Calculated properties

oxygen vacancy near the SiO2/Si(111) interface (distance to interface 2 = 1.0 Å, in a-SiO2, Si coordination number 2) was studied in HSE06 (remark: one site in one model; one charge is only metastable; not converged with the cell's size; this method missed its lab check), where its vertical charge transition level above the Si VBM (charge +2 → +1) equals 0.19 eV, its E_rel (q: +2 → +1, after the vertical transition) equals 0.25 eV and its ΔQ = (Σ m_i ΔR_i²)^½ between charge states +2 and +1 equals 2.4 amu^½ Å.